| crystal | theory | V-Br distance to the leaving ligand in the reactant [Å] | total Wiberg-Mayer bond order to the leaving ligand | relaxed force constant of the bond that breaks [N/m] | Bader charge on the leaving ligand in the reactant [e] | electronic dissociation energy to unrelaxed fragments [kJ/mol] |
|---|---|---|---|---|---|---|
| gas-phase reaction VOBr3 → VOBr2 + Br | PBE0-D3(BJ) | 2.276 | 1.02 | 233 | -0.42 | 290 |
| gas-phase reaction VBr → V + Br | PBE0-D3(BJ) | 2.371 | 0.76 | 171 | -0.68 | 413 |